Relaxed structures from a DFT study of Co on Ge's site at the perfect screw dislocation in Ge (Fd-3m)

They can include metastable forms and reference structures, such as a clean host or a free molecule. Learned potentials proposed many of the starting structures, and made any amorphous part.

The defect in the dipole's cell (CoGe575, charge -2, net moment 3 μB), relaxed in r2SCAN:
576
Lattice="21.2816 -19.7002 2.0054 20.7081 19.7002 -2.014 0 0 16.0607" pbc="T T T"
Ge 30.174 10.249 -1
Ge 27.839 9.478 -0.77
Ge 13.867 6.91 -0.665
Ge 13.874 9.369 -0.733
Ge 25.523 6.193 -0.56
Ge 16.188 10.219 -0.587
Ge 23.174 10.288 -0.564
Ge 16.175 12.68 -0.561
Ge 25.486 13.591 -0.601
Ge 18.553 6.141 -0.491
Ge 20.868 6.985 -0.478
Ge 20.856 9.445 -0.521
Ge 23.165 12.749 -0.51
Ge 18.494 13.515 -0.469
Ge 18.586 3.682 -0.344
Ge 18.463 15.975 -0.32
Ge 20.771 16.82 -0.303
Ge 16.446 0.38 -0.035
Ge 40.786 0.387 0.022
Ge 20.713 19.276 -0.043
Ge 14.189 -0.476 0.052
Ge 5.835 0.478 0.097
Ge 30.074 0.541 0.287
Ge 25.759 -3.661 0.403
Ge 14.117 -2.94 0.372
Ge 5.711 2.926 0.377
Ge 36.07 3.599 0.416
Ge 28.081 -2.821 0.543
Ge 33.769 2.698 0.547
Ge 8.044 3.677 0.623
Ge 11.826 -6.297 0.748
Ge 11.838 -3.877 0.665
Ge 8.05 6.157 0.728
Ge 30.484 -6.953 0.849
Ge 31.354 6.963 0.882
Ge 10.37 9.436 0.997
Ge 31.36 9.425 0.955
Ge 9.472 -6.99 1.085
Ge 10.365 6.966 1.08
Ge 32.793 -6.108 1.201
Ge 32.894 -3.606 1.211
Ge 28.999 6.274 1.219
Ge 12.704 10.225 1.219
Ge 28.993 3.854 1.298
Ge 26.677 10.289 1.29
Ge 7.063 -2.771 1.443
Ge 12.752 2.8 1.401
Ge 15.051 6.111 1.392
Ge 17.361 9.409 1.435
Ge 24.35 9.472 1.426
Ge 26.675 12.758 1.352
Ge 15.013 13.579 1.411
Ge 22.042 6.168 1.537
Ge 17.371 6.949 1.489
Ge 24.358 7.012 1.458
Ge 19.679 10.249 1.486
Ge 19.666 12.708 1.53
Ge 21.98 13.548 1.524
Ge 4.749 -3.64 1.574
Co 35.079 -2.918 1.59
Ge 26.712 2.917 1.588
Ge 15.07 3.648 1.551
Ge 10.754 -0.568 1.675
Ge 19.761 2.858 1.7
Ge 22.068 3.708 1.676
Ge 21.946 16.006 1.672
Ge 26.638 0.452 1.907
Ge 34.952 -0.632 2.004
Ge 17.541 -0.454 2.034
Ge 24.379 -0.399 1.99
Ge 37.254 0.337 2.015
Ge 2.287 0.438 1.996
Ge 12.97 0.372 1.967
Ge 19.842 0.403 1.979
Ge 6.969 -0.339 2.127
Ge 20.031 -16.854 2.286
Ge 22.336 -15.991 2.302
Ge 22.24 -3.7 2.297
Ge 17.596 -2.912 2.274
Ge 24.547 -2.845 2.34
Ge 22.32 -13.53 2.436
Ge 19.956 -7.004 2.437
Ge 22.271 -6.158 2.445
Ge 15.289 -3.759 2.381
Ge 37.249 2.797 2.375
Ge 4.542 3.744 2.39
Ge 17.653 -12.777 2.482
Ge 24.635 -12.683 2.511
Ge 17.647 -10.313 2.531
Ge 24.639 -10.221 2.541
Ge 19.965 -9.465 2.483
Ge 15.302 -6.216 2.524
Ge 15.333 -13.627 2.579
Ge 26.97 -6.912 2.608
Ge 10.625 -2.896 2.611
Ge 12.986 -9.502 2.738
Ge 26.957 -9.372 2.677
Ge 12.989 -7.051 2.742
Ge 29.364 -3.641 2.67
Ge 32.557 3.628 2.673
Ge 29.314 -6.114 2.795
Ge 9.2 3.011 2.756
Ge 32.545 6.099 2.809
Ge 30.108 0.591 2.931
Ge 9.101 0.601 3.048
Ge 30.177 10.262 3.02
Ge 33.998 -7.014 3.201
Ge 8.299 -6.13 3.163
Ge 30.202 3 3.22
Ge 11.551 6.122 3.159
Ge 8.316 -3.655 3.289
Ge 31.705 -2.876 3.305
Ge 11.55 3.65 3.312
Ge 27.847 7.018 3.291
Ge 13.866 9.416 3.282
Ge 27.846 9.478 3.277
Ge 13.873 6.946 3.354
Ge 16.187 10.242 3.418
Ge 23.172 10.279 3.449
Ge 16.17 12.71 3.431
Ge 25.484 13.579 3.401
Ge 36.269 -3.621 3.463
Ge 18.546 6.133 3.52
Ge 25.525 6.199 3.462
Ge 20.863 6.978 3.533
Ge 20.854 9.437 3.49
Ge 23.165 12.74 3.501
Ge 18.494 13.524 3.547
Ge 3.542 -2.838 3.642
Ge 16.263 2.82 3.617
Ge 25.543 3.741 3.589
Ge 38.597 -2.915 3.729
Ge 23.238 2.893 3.707
Ge 18.575 3.672 3.667
Ge 18.485 15.982 3.706
Ge 20.785 16.828 3.725
Ge 38.542 -0.455 3.948
Ge 27.977 -0.344 3.857
Ge 3.378 -0.392 3.993
Ge 21.006 -0.422 4.017
Ge 16.308 0.372 3.986
Ge 23.289 0.438 3.985
Ge 33.97 0.415 4.035
Ge 40.837 0.405 4.003
Ge 20.696 19.282 4
Ge 13.989 -0.492 4.1
Ge 5.636 0.464 4.078
Ge 23.52 -16.808 4.28
Ge 18.853 -16.039 4.328
Ge 18.766 -3.733 4.298
Ge 21.072 -2.878 4.272
Ge 31.769 -0.568 4.3
Ge 18.79 -6.191 4.437
Ge 25.764 -3.638 4.408
Ge 14.114 -2.941 4.386
Ge 5.71 2.926 4.394
Ge 36.064 3.643 4.441
Ge 18.831 -13.576 4.468
Ge 25.809 -13.498 4.521
Ge 21.148 -12.724 4.454
Ge 21.143 -10.262 4.493
Ge 23.463 -9.416 4.533
Ge 16.476 -7.034 4.519
Ge 23.46 -6.953 4.477
Ge 28.091 -2.78 4.518
Ge 14.165 -12.795 4.632
Ge 16.48 -9.494 4.554
Ge 25.782 -6.106 4.57
Ge 11.782 -3.689 4.641
Ge 33.741 2.819 4.611
Ge 28.131 -12.68 4.691
Ge 14.165 -10.338 4.696
Ge 28.137 -10.221 4.701
Ge 11.782 -6.169 4.749
Ge 7.989 3.863 4.678
Ge 8.004 6.284 4.758
Ge 30.482 -6.972 4.876
Ge 31.36 6.945 4.889
Ge 30.466 -9.434 4.953
Ge 10.368 9.438 5.016
Ge 31.357 9.412 4.965
Ge 9.467 -6.971 5.11
Ge 10.359 6.976 5.09
Ge 32.837 -6.276 5.203
Ge 29.044 6.147 5.248
Ge 32.868 -3.855 5.28
Ge 29.046 3.668 5.35
Ge 12.697 10.224 5.27
Ge 26.66 10.315 5.304
Ge 7.073 -2.812 5.425
Ge 12.764 2.76 5.445
Ge 15.049 6.097 5.402
Ge 17.36 9.412 5.442
Ge 24.344 9.472 5.442
Ge 26.659 12.771 5.372
Ge 17.368 6.946 5.5
Ge 24.349 7.011 5.474
Ge 19.683 10.245 5.498
Ge 19.671 12.706 5.541
Ge 15.02 13.497 5.454
Ge 21.989 13.552 5.535
Ge 4.756 -3.66 5.575
Ge 35.156 -2.935 5.568
Ge 26.713 2.919 5.603
Ge 15.079 3.628 5.568
Ge 22.034 6.171 5.551
Ge 9.069 0.554 5.691
Ge 19.754 2.858 5.709
Ge 22.06 3.713 5.687
Ge 21.966 16.013 5.69
Ge 35.177 -0.478 5.939
Ge 26.838 0.47 5.886
Ge 17.535 -0.457 5.998
Ge 6.854 -0.385 5.992
Ge 24.518 -0.389 5.997
Ge 19.818 0.402 5.966
Ge 37.439 0.371 6.017
Ge 12.855 0.327 6.131
Ge 2.288 0.437 6.066
Ge 20.049 -16.844 6.293
Ge 22.352 -15.992 6.312
Ge 22.256 -3.688 6.313
Ge 17.587 -2.912 6.279
Ge 22.329 -13.533 6.448
Ge 15.284 -3.764 6.399
Ge 24.571 -2.836 6.36
Ge 37.277 2.815 6.372
Ge 4.54 3.743 6.404
Ge 17.659 -12.757 6.5
Ge 24.643 -12.687 6.526
Ge 17.654 -10.298 6.548
Ge 19.971 -9.454 6.501
Ge 19.964 -6.994 6.455
Ge 15.301 -6.222 6.53
Ge 22.281 -6.148 6.461
Ge 15.342 -13.597 6.604
Ge 24.637 -10.229 6.555
Ge 26.959 -6.945 6.618
Ge 9.2 2.88 6.624
Ge 12.979 -9.501 6.722
Ge 26.963 -9.412 6.685
Ge 12.979 -7.04 6.706
Ge 29.288 -3.655 6.662
Ge 32.504 3.649 6.732
Ge 29.283 -6.126 6.807
Ge 10.627 -3.023 6.774
Ge 32.524 6.118 6.844
Ge 31.722 -0.61 6.941
Ge 30.175 10.249 7.031
Ge 10.726 -0.612 7.061
Ge 8.28 -6.127 7.188
Ge 31.643 -3.022 7.205
Ge 11.529 6.111 7.167
Ge 33.979 -7.018 7.282
Ge 8.277 -3.658 7.336
Ge 11.511 3.638 7.293
Ge 27.837 7.028 7.255
Ge 13.872 9.368 7.295
Ge 27.839 9.479 7.261
Ge 30.196 2.876 7.385
Ge 13.867 6.909 7.363
Ge 16.19 10.211 7.438
Ge 25.487 13.591 7.43
Ge 18.553 6.139 7.533
Ge 25.523 6.194 7.469
Ge 20.857 9.444 7.509
Ge 23.175 10.286 7.466
Ge 16.185 12.672 7.467
Ge 23.166 12.748 7.52
Ge 36.28 -3.747 7.599
Ge 16.281 2.828 7.642
Ge 25.537 3.737 7.608
Ge 20.868 6.984 7.551
Ge 18.501 13.509 7.561
Ge 38.586 -2.911 7.737
Ge 3.571 -2.841 7.652
Ge 23.23 2.892 7.712
Ge 18.587 3.681 7.683
Ge 18.473 15.968 7.714
Ge 20.779 16.821 7.732
Ge 33.85 0.318 7.891
Ge 23.283 0.434 7.95
Ge 38.528 -0.456 8.016
Ge 3.52 -0.391 8.017
Ge 20.982 -0.421 8.005
Ge 27.854 -0.386 8.022
Ge 16.446 0.38 7.995
Ge 40.811 0.402 8.045
Ge 20.714 19.276 7.989
Ge 14.189 -0.476 8.082
Ge 5.837 0.476 8.128
Ge 23.516 -16.804 8.307
Ge 18.871 -16.024 8.336
Ge 18.758 -3.726 8.308
Ge 21.064 -2.876 8.28
Ge 30.073 0.548 8.32
Ge 25.758 -3.66 8.429
Ge 14.117 -2.94 8.402
Ge 5.712 2.924 8.409
Ge 36.071 3.618 8.439
Ge 18.842 -13.567 8.479
Ge 25.812 -13.498 8.546
Ge 21.154 -12.72 8.464
Ge 21.146 -10.262 8.506
Ge 23.462 -9.418 8.546
Ge 16.468 -7.032 8.535
Ge 23.456 -6.959 8.494
Ge 18.783 -6.187 8.451
Ge 16.474 -9.492 8.571
Ge 25.776 -6.122 8.583
Ge 28.078 -2.815 8.572
Ge 33.756 2.75 8.569
Ge 14.15 -12.777 8.653
Ge 14.147 -10.309 8.71
Ge 28.13 -10.207 8.748
Ge 11.838 -3.877 8.694
Ge 8.044 3.673 8.654
Ge 28.125 -12.661 8.758
Ge 11.827 -6.297 8.778
Ge 8.047 6.152 8.759
Ge 30.467 -6.963 8.889
Ge 31.351 6.971 8.92
Ge 30.466 -9.431 8.973
Ge 10.361 9.424 9.032
Ge 31.359 9.43 8.99
Ge 9.473 -6.99 9.115
Ge 10.362 6.957 9.112
Ge 32.783 -6.163 9.246
Ge 32.779 -3.683 9.348
Ge 28.987 3.857 9.33
Ge 28.997 6.277 9.251
Ge 12.698 10.198 9.257
Ge 26.678 10.289 9.321
Ge 12.752 2.798 9.431
Ge 15.05 6.108 9.421
Ge 26.675 12.757 9.383
Ge 7.064 -2.773 9.476
Ge 17.372 6.94 9.514
Ge 24.358 7.012 9.488
Ge 17.363 9.398 9.461
Ge 24.35 9.472 9.456
Ge 19.679 10.245 9.516
Ge 15.015 13.481 9.465
Ge 4.751 -3.64 9.61
Ge 35.113 -2.942 9.62
Ge 26.707 2.921 9.619
Ge 15.07 3.646 9.58
Ge 22.042 6.168 9.567
Ge 19.667 12.704 9.565
Ge 21.98 13.546 9.554
Ge 10.753 -0.569 9.706
Ge 19.761 2.858 9.729
Ge 22.068 3.707 9.706
Ge 21.939 16.003 9.713
Ge 34.982 -0.496 9.924
Ge 26.633 0.457 9.936
Ge 24.376 -0.397 10.019
Ge 2.288 0.437 10.028
Ge 12.97 0.37 9.997
Ge 19.842 0.403 10.008
Ge 37.302 0.366 10.031
Ge 17.541 -0.453 10.063
Ge 6.968 -0.341 10.16
Ge 20.039 -16.843 10.312
Ge 22.344 -15.985 10.331
Ge 22.235 -3.699 10.324
Ge 17.597 -2.911 10.303
Ge 15.29 -3.758 10.412
Ge 24.538 -2.845 10.364
Ge 37.253 2.816 10.396
Ge 4.54 3.742 10.422
Ge 22.321 -13.527 10.466
Ge 17.656 -12.769 10.512
Ge 24.635 -12.683 10.542
Ge 19.965 -9.463 10.513
Ge 19.956 -7.003 10.466
Ge 22.269 -6.157 10.474
Ge 15.336 -13.614 10.607
Ge 17.648 -10.308 10.561
Ge 24.636 -10.223 10.571
Ge 26.959 -6.919 10.641
Ge 15.302 -6.215 10.554
Ge 10.626 -2.897 10.641
Ge 26.952 -9.377 10.709
Ge 29.315 -3.648 10.71
Ge 32.55 3.63 10.706
Ge 12.986 -9.5 10.77
Ge 12.989 -7.049 10.773
Ge 29.297 -6.122 10.834
Ge 9.197 3.008 10.788
Ge 32.545 6.099 10.845
Ge 30.101 0.591 10.959
Ge 9.099 0.598 11.08
Ge 30.177 10.263 11.055
Ge 8.3 -6.131 11.194
Ge 11.548 6.114 11.191
Ge 33.98 -7.049 11.256
Ge 8.318 -3.656 11.321
Ge 30.196 3 11.251
Ge 11.549 3.644 11.342
Ge 27.846 7.018 11.323
Ge 13.864 9.398 11.321
Ge 27.845 9.479 11.309
Ge 31.625 -2.891 11.38
Ge 13.872 6.933 11.387
Ge 25.483 13.578 11.431
Ge 25.523 6.2 11.494
Ge 20.853 9.436 11.522
Ge 16.192 10.206 11.451
Ge 23.171 10.278 11.479
Ge 16.182 12.658 11.479
Ge 23.164 12.739 11.533
Ge 36.271 -3.763 11.633
Ge 16.263 2.819 11.648
Ge 25.541 3.742 11.622
Ge 18.546 6.132 11.551
Ge 20.863 6.976 11.562
Ge 18.489 13.516 11.579
Ge 38.58 -2.921 11.747
Ge 3.537 -2.839 11.677
Ge 23.237 2.893 11.738
Ge 18.575 3.671 11.697
Ge 18.436 15.974 11.754
Ge 20.751 16.82 11.758
Ge 27.967 -0.341 11.887
Ge 38.525 -0.462 11.989
Ge 3.374 -0.394 12.027
Ge 21.005 -0.421 12.048
Ge 16.308 0.371 12.017
Ge 23.288 0.438 12.017
Ge 40.827 0.394 12.035
Ge 20.68 19.274 12.038
Ge 13.989 -0.493 12.131
Ge 33.972 0.348 12.068
Ge 5.632 0.461 12.11
Ge 23.519 -16.809 12.311
Ge 18.766 -3.732 12.329
Ge 21.072 -2.877 12.303
Ge 31.747 -0.572 12.339
Ge 18.859 -16.034 12.356
Ge 25.735 -3.643 12.435
Ge 14.115 -2.941 12.417
Ge 5.707 2.924 12.425
Ge 18.832 -13.573 12.498
Ge 21.148 -12.724 12.484
Ge 21.141 -10.263 12.523
Ge 16.476 -7.034 12.55
Ge 23.453 -6.956 12.508
Ge 18.79 -6.191 12.468
Ge 28.044 -2.777 12.547
Ge 36.067 3.632 12.472
Ge 25.807 -13.501 12.552
Ge 16.48 -9.494 12.585
Ge 23.459 -9.418 12.563
Ge 25.772 -6.11 12.601
Ge 33.751 2.778 12.617
Ge 14.166 -12.795 12.664
Ge 28.128 -12.685 12.721
Ge 14.165 -10.338 12.727
Ge 28.131 -10.227 12.732
Ge 11.783 -3.689 12.672
Ge 7.986 3.86 12.71
Ge 11.782 -6.169 12.781
Ge 8.001 6.28 12.789
Ge 30.469 -6.982 12.91
Ge 31.362 6.938 12.925
Ge 30.458 -9.442 12.987
Ge 10.364 9.429 13.048
Ge 31.358 9.407 12.999
Ge 9.467 -6.971 13.143
Ge 10.355 6.97 13.121
Ge 32.822 -6.292 13.251
Ge 32.83 -3.869 13.327
Ge 29.043 6.146 13.279
Ge 12.692 10.213 13.302
Ge 26.659 10.315 13.334
Ge 29.047 3.667 13.385
Ge 15.05 6.093 13.436
Ge 26.658 12.771 13.402
Ge 7.072 -2.812 13.455
Ge 12.763 2.759 13.478
Ge 17.369 6.941 13.535
Ge 24.348 7.012 13.506
Ge 17.361 9.404 13.483
Ge 24.343 9.472 13.473
Ge 19.681 10.245 13.529
Ge 15.021 13.482 13.469
Ge 4.755 -3.66 13.606
Ge 26.713 2.919 13.635
Ge 15.079 3.625 13.6
Ge 22.033 6.171 13.582
Ge 19.669 12.706 13.576
Ge 21.987 13.551 13.565
Ge 35.123 -2.986 13.671
Ge 9.069 0.553 13.723
Ge 19.753 2.859 13.741
Ge 22.06 3.713 13.719
Ge 21.955 16.012 13.717
Ge 26.836 0.471 13.921
Ge 17.535 -0.457 14.029
Ge 35.178 -0.52 13.984
Ge 6.854 -0.386 14.024
Ge 24.516 -0.39 14.028
Ge 19.818 0.403 13.997
Ge 2.276 0.431 14.098
Ge 37.43 0.352 14.065
Ge 12.855 0.326 14.162
Ge 20.041 -16.852 14.324
Ge 22.346 -15.999 14.342
Ge 22.251 -3.689 14.347
Ge 17.588 -2.913 14.31
Ge 15.284 -3.764 14.431
Ge 24.563 -2.837 14.395
Ge 37.273 2.8 14.405
Ge 4.535 3.741 14.434
Ge 22.326 -13.538 14.479
Ge 17.657 -12.763 14.531
Ge 19.969 -9.457 14.532
Ge 19.962 -6.997 14.486
Ge 22.278 -6.149 14.493
Ge 15.339 -13.606 14.635
Ge 24.639 -12.691 14.557
Ge 17.652 -10.302 14.578
Ge 24.632 -10.234 14.586
Ge 26.951 -6.952 14.648
Ge 15.301 -6.222 14.562
Ge 26.957 -9.416 14.716
Ge 12.979 -7.042 14.738
Ge 29.246 -3.66 14.667
Ge 9.199 2.879 14.655
Ge 12.98 -9.504 14.754
Ge 29.271 -6.128 14.838
Ge 10.626 -3.023 14.804
Ge 32.523 3.605 14.762
Ge 32.53 6.088 14.872
Ge 31.726 -0.632 14.98
Ge 10.726 -0.613 15.092
Ge 8.278 -6.125 15.219
Ge 31.58 -3.044 15.238
Ge 11.53 6.111 15.199
Ge 33.98 -7.034 15.323
Ge 11.51 3.638 15.325
Ge 27.836 7.027 15.286
Ge 8.276 -3.657 15.367
Ge 30.202 2.867 15.414
Ge 25.538 3.736 15.64
Ge 3.562 -2.841 15.678
Ge 16.281 2.828 15.675
Ge 23.23 2.891 15.744
Ge 36.15 -3.793 15.772
Ge 38.495 -2.944 15.789
Ge 3.517 -0.392 16.046
Ge 20.982 -0.422 16.036
Ge 33.866 0.232 15.966
Ge 23.283 0.434 15.982
Ge 38.503 -0.487 16.07
Ge 27.856 -0.393 16.052
Ge 23.509 -16.809 16.338
Ge 18.758 -3.728 16.341
Ge 21.064 -2.877 16.315
Ge 18.866 -16.033 16.369
Ge 18.838 -13.575 16.51
Ge 21.151 -12.725 16.495
Ge 21.144 -10.266 16.537
Ge 23.455 -6.96 16.525
Ge 18.782 -6.189 16.482
Ge 25.81 -13.5 16.577
Ge 16.473 -9.496 16.602
Ge 23.461 -9.42 16.578
Ge 16.467 -7.035 16.566
Ge 25.775 -6.123 16.615
Ge 14.15 -12.788 16.684
Ge 14.147 -10.317 16.741
Ge 28.124 -12.66 16.789
Ge 28.131 -10.205 16.777
Ge 30.468 -9.423 17.001
